{"compound": "Rb4AuBr3", "space_group": "No. 65", "system": "neutral Va_Au center, periodic cell with 32 atoms", "method": "r²SCAN+rVV10", "total spin moment ms of the cell [Bohr magnetons]": 1, "maximum local spin moment [Bohr magnetons]": 0.022}